Within PET-OMat-S (machine-learned potential), CoGa2Se4 in I-42m is found to have a shear modulus (Hill average) of 22.32 GPa, a Young's modulus (Hill average) of 56.28 GPa, a highest zone-centre vibration of the computed cell of 265.0 cm⁻¹, a Poisson's ratio (Hill average) of 0.261, a longitudinal speed of sound in a polycrystal of 3.731 km/s and a transverse speed of sound in a polycrystal of 2.122 km/s. Within PET-OMat-S (machine-learned potential), Ga₄AlP₅ in Imm2 is found to have a bulk modulus of 76 GPa.